cubic HfPdCuIn (space group F4̄3m), (110) slab, slab thickness = 9.1 Å by DFT (PBEsol) -> work function 4.29 eV
tetragonal Hf₂WGa₂ (space group P4/mbm), (100) slab, slab thickness = 10.3 Å by r2SCAN meta-GGA -> work function 4.16 eV
monoclinic Ag₂Cu₃In (space group Cm), (010) slab, slab thickness = 7.6 Å by HSE06 hybrid DFT -> work function 4.13 eV
orthorhombic Ti₃PdAl₂ (space group Cmmm), (100) slab, slab thickness = 7.6 Å by HLE17 -> work function 4.34 eV
monoclinic SrZn₃ (space group C2/m), (100) slab, slab thickness = 15.2 Å by HSE06 hybrid DFT -> work function 2.87 eV
tetragonal Ti₅ZnGa₂ (space group I4/mmm), (100) slab, slab thickness = 9.9 Å by HSE06 hybrid DFT -> work function 3.99 eV
tetragonal TaRuCo₂ (space group I4/mmm), (100) slab, slab thickness = 7.4 Å by v2-sregTM -> work function 4.56 eV
Ag9Cu (space group P4/mmm), (110) surface, 8.1 Å film by DFT (PBEsol) -> work function 4.43 eV
ScZr₃In₃, slab model of the (0001) surface, ≈12-Å-thick layer, indices in the ordered crystal's lattice basis by DFT (PBEsol) -> work function 4.01 eV
cubic Cs₂TcBr₆ (space group Fm3̄m), (110) slab, slab thickness = 11.1 Å by r2SCAN meta-GGA -> work function 5.54 eV
Pt₂AgZn₂, slab model of the (100) surface, approximately 7 Å thick, indexed in the ordered unit cell, with Rh on the outermost Pt sites by DFT-LDA -> work function 4.77 eV
tetragonal Ti₃Nb₂Ru₅ (space group P4/mmm), (101) slab, slab thickness = 12.0 Å by r2SCAN meta-GGA -> work function 3.65 eV
RuPt8 (space group I4/mmm), (110) surface, 17.6 Å film by r²SCAN+SOC -> work function 5.60 eV
orthorhombic Hf₂O (space group Pnnm), (010) slab, slab thickness = 8.5 Å by r2SCAN meta-GGA -> work function 4.03 eV
hexagonal Nb₄NiInC₂ (space group P6̄m2), (112̄0) slab, slab thickness = 7.8 Å by r²SCAN+rVV10 -> work function 3.65 eV
ScZrRuIn (space group P4mm), (110) surface, 6.8 Å film by DFT-LDA -> work function 4.24 eV
LaY₄Au₅, slab model of the (110) surface, around 10 Å in thickness by HSEsol -> work function 3.27 eV
monoclinic In₃Ga₂Sn₂ (space group C2/m), (110) slab, slab thickness = 9.1 Å by DFT (PBEsol) -> work function 3.94 eV
hexagonal WRu₅ (space group P6̄2m), (101̄0) slab, slab thickness = 16.3 Å by TM -> work function 4.53 eV
ordered MoS₁.₅Te₀.₅, Re substitutional on Mo (next to 4 S and 2 Te) in a sheet, site fraction 1/12 by r²SCAN+rVV10 (remark: doubtful) -> work function 4.74 eV
tetragonal USiS (space group P4/nmm), (100) slab, slab thickness = 3.7 Å by DFT (PBEsol) -> work function 4.53 eV
tetragonal NbAu₄ (space group I4/mmm), (101) slab, slab thickness = 8.6 Å by r2SCAN meta-GGA -> work function 4.77 eV
Ti4VN4 (space group I4/m), (001) surface, 4.2 Å film by DFT (PBEsol) -> work function 3.01 eV
tetragonal NaPdTl₂F₆ (space group I4/mmm), (100) slab, slab thickness = 5.9 Å by r2SCAN meta-GGA -> work function 5.39 eV